Computed values

| Compound | Symmetry | Theory | Resistivity times mean free path along worst axis [×10⁻¹⁶ Ω m²] |
|---|---|---|---|
| Nb3IrPt2 | P4/mmm | r²SCAN | 15.9 |